Calculated properties

When gaseous ZrCl3(dmp)⁺ (doublet, cation of: trichloro(3-dimethylaminopropyl)zirconium) is calculated with ωB97X-D3(BJ), the C–Zr–N angle is 72 °, the minimum Cl-Zr-Cl angle is 102 °, the widest Cl–Zr–Cl angle is 117 °, the minimum bond angle θ(Cl–Zr–N) is 94 ° and the widest Cl–Zr–N angle is 123 °.